We ran DFT-r2SCAN on an O vacancy near the interface of SiO2 on relaxed Si0.25Ge0.75(001) (1.4 Å into the amorphous SiO2 from interface 1, total charge 0, reaction: Si-Si + H2 → Si-H + H-Si) (remark: one path at one site in one model; the products have a lower arrangement; not checked against measurements) and found that its energy of the reaction-path end point relative to the neutral site and H2 at infinite separation is 0.78 eV.